Mercury replacing aluminum in AlN (charge +1, spin 1, about Cs symmetry, nucleus: Hg with 4 N at 2.11 to 2.26 Å, part of the defect, 2.26 Å from the atom with the most spin) was studied in r²SCAN on HSE06 geometries (remark: the isotropic part lacks core polarization), where its A_iso(¹⁹⁹Hg) equals -1127 MHz and its anisotropic ¹⁹⁹Hg hyperfine constant b (A∥ = a + 2b) equals -41.0 MHz. Within r²SCAN+rVV10, a neutral Pb atom on Si's site in clean Si(001)-2×1, strained by +3.0% in its plane (2.51 nm² cell) (remark: this method missed its lab check) is found to have an E_seg(9→1), top layer, negative = favourable of -1.54 eV, an E_seg, 9th → 2nd layer (negative if favorable) of -0.42 eV, a segregation energy from the ninth to the third atomic layer (between the dimer rows), negative if favourable of -0.47 eV, a ΔE(9→3) under a dimer row, negative when favorable of -0.14 eV, a layer-9-to-layer-4 segregation energy, inter-row position, negative values favour segregation of -0.34 eV and a ΔE_seg (L9 → L4, sub-dimer-row site), <0 favourable of 0.13 eV. Within harmonic transition-state theory on rev-vdW-DF2, the reaction MoO2(acac)2* + H* → MoO2(acac)* + Hacac* on Mo(111) (Hacac: acetylacetone (enol), acac: acetylacetonate) (remark: this method missed its lab check on barriers; probably too high; only an estimate, as no saddle converged) is found to have a base-10 logarithm of the per-site forward rate constant in s⁻¹ at 200 °C and unit coverages of 4.2, a base-10 logarithm of the per-site forward rate constant in s⁻¹ at 300 °C and unit coverages of 6.1, a base-10 logarithm of the per-site forward rate constant in s⁻¹ at 400 °C and unit coverages of 7.5 and a log10 of the backward rate constant in site⁻¹ s⁻¹ at 300 °C and unit coverages of 6.1. Within r2SCAN meta-GGA, a complex of a fluorine interstitial defect and tin replacing germanium in zinc-blende Si0.5Ge0.5 (space group F-43m, #216) (an ordered alloy, charge -1, C3v symmetry, local vibrational mode: the highest of 3, mainly a stretch of Si-F) (remark: may depend on the cell's size and k-points) is found to have a Δω_harm (²⁸Si→³⁰Si, one Si at 1.80 Å from defect F) of -4.0 cm-1. Antimony as a solute on the (100) face of Cu (space group Fm-3m, #225) ((9 -1 1) vicinal slab, no reconstruction, steps ∥ [011], terraces 11.4 Å across, 1 Sb/7.6 Å of step, Sb-for-Cu substitution in the surface layer at mid-terrace) was studied in DFT (PBEsol), where its Δz above the unrelaxed top layer of the terrace equals 0.54 Å and its d_min(Sb-Cu) equals 2.61 Å. interstitial H near SiO2 on the (0001) and (000-1) faces of 4H-SiC (4.1 Å into the amorphous SiO2 from interface 2, the C face, (000-1), of 4H-SiC against SiO2, bonded to 1 O at charge +1, bonded to 1 Si at charge -1, Fermi level at the VBM of 4H-SiC, against H2 molecules) was studied in r2SCAN meta-GGA (remark: one site in one model; its depth differs with its charge; not checked against measurements), where its formation energy for a defect charge of +1 equals -0.96 eV. Within HSE06 on r²SCAN geometries, an O atom (bonded to 4 In at 2.14 to 2.24 Å) in a-InGaO (In:Ga = 3:1) (quenched, defect-free, sample ID 7) (remark: such values missed their lab check; a learned potential made the glass; the sign means little, as η is near 1) is found to have an oxygen-17 quadrupolar coupling C_Q of -2.02 MHz. Within r²SCAN+rVV10, wurtzite ZnO alloyed with Li and B at 4.17% and 4.17% of the cation sites, respectively (stress-free, single Zn44Li2B2O48 special quasirandom structure, collective polarization reversal through the hexagonal-BN-like intermediate) (remark: not checked against measurements) is found to have a ferroelectric switching barrier of 120.7 meV per formula unit, a ΔE between final and initial polarization states, E_final − E_initial, with dopants kept on their original sites of -2.3 meV per formula unit and a spontaneous polarization Ps (half the switched charge along c) of 87.8 μC/cm². Within RPBE on r²SCAN geometries, sodium diffusion by exchange with a vacancy in OsAl (space group Pm-3m, #221) (substituting for Os, as a complex with a vacant Os site) (remark: the same calculation in r2SCAN missed its lab check; an upper bound) is found to have an activation energy of diffusion at a fixed vacancy concentration of 2.42 eV. Mg_Se in free-standing monolayer 2H-WSe2 was studied in HSE06 hybrid DFT, where its most stable charge state for EF at midgap equals 0.00 e, its upper limit of the stable charge-state range equals 1 e and its smallest stable q (signed) equals -1 e. Within r²SCAN+rVV10, a surface O atom (bonded to In, and to Si of the adsorbate; 0.6 Å above the adsorbate-free surface's top heavy atom) beside the adsorbed product of the step O-H* + SiH2(NEt2)2 → O-SiH2(NEt2)* + HNEt2 on hydroxylated bixbyite In2O3(111) surface with 3.4 bridging OH groups per nm² (surface coverage 0.56 nm⁻²) (remark: the product may have lower forms) is found to have a bond length d(O-In) of 2.11 Å and a distance from surface O to the bonded Si atom of the adsorbate of 1.59 Å. Within r2SCAN meta-GGA, an H atom (of a hydroxyl; nearest O at 0.990 and 1.73 Å; its O has Zn at 1.96 Å (which has 4 O), Zn at 2.02 Å (4 O), Zn at 2.27 Å (4 O)) at interstitial H (charge +1; as a hydroxyl; nearest metals Zn at 2.3 Å, Zn at 2.5 Å, Ga at 2.6 Å, Zn at 2.8 Å and Ga at 2.9 Å) in amorphous Ga-Zn oxide (Ga:Zn = 1:2) (remark: such values missed their lab check, which had only other elements; a learned potential made the glass; includes a lasting rearrangement of the glass) is found to have a ²H QCC (C_Q) of 0.221 MHz and an asymmetry parameter η of the electric field gradient tensor of 0.01. Within a collision-limit estimate on PBE0-D3(BJ), the gas-phase reaction Ni(PF3)4 → Ni(PF3)3 + PF3 (remark: not checked against measurements) is found to have an upper limit of log10 k∞ (k∞ in s⁻¹) at 200 °C of 3.5, an upper limit of log10 k∞ (k∞ in s⁻¹) at 300 °C of 6.5 and an upper limit of log10 k∞ (k∞ in s⁻¹) at 400 °C of 8.5. Within DD-r²SCAN, a complex of magnesium replacing silicon and carbon replacing nitrogen in β-Si3N4 (minimum-energy configuration at every charge state) (remark: the pair may not be bound; the supercell may bias an open shell's anisotropy; not checked against measurements) is found to have a dE_f/dε_∥ ((001) biaxial strain, tension positive, charge state -2, EF = E_VBM) of -270 meV/%, a dE_f/dε for uniaxial stress ∥ [100] (ε > 0 in tension, q = -2, EF = E_VBM, min. over orientations) of -119 meV/% and a max ∂E_form/∂ε for [100] uniaxial stress, tension positive, maximum taken over orientations, charge state q = -2, εF = VBM of -38 meV/%. Within r²SCAN+rVV10 on rev-vdW-DF2 geometries, an ordered monolayer of the carboxylic acid C11H5F17O2 (R-COOH → RCOO* + ½ H2, R = 1H,1H,2H,2H-perfluorodecyl) on clean Au(111) single-crystal surface (grafting density 2.29 molecules/nm², 1 per simulation cell) (remark: this kind of calculation missed its lab check; such changes were mostly too negative; without the herringbone reconstruction) is found to have a work-function modification Δϕ due to the coating of 0.77 eV. A boron interstitial defect in Ni2Si (space group Pnma, #62) (lowest-energy site, B referenced to B2H6 with H2 as by-product) was studied in RPBE on rescaled r²SCAN geometries (remark: not checked against measurements), where its E_sol (no ZPE) equals 2.11 eV and its solution energy including r2SCAN zero-point energy equals 1.80 eV.